First-principles data

formula; method; remark; share of linked metal-oxygen polyhedra that share a corner [%]; share of linked metal-oxygen polyhedra that share an edge [%]; share of linked metal-oxygen polyhedra that share a face [%]
non-crystalline In-Al-Zn oxide with In, Al and Zn in a 3:1:2 molar ratio; r2SCAN meta-GGA; "a learned potential made the glass; not checked against measurements"; 78; 21; 1
amorphous Ga-Zn oxide (Ga:Zn = 1:5); r2SCAN meta-GGA; a learned potential made the glass; 88; 12; 0
amorphous gallium zinc oxide with Ga:Zn = 1:1; r2SCAN meta-GGA; a learned potential made the glass; 90; 10; 0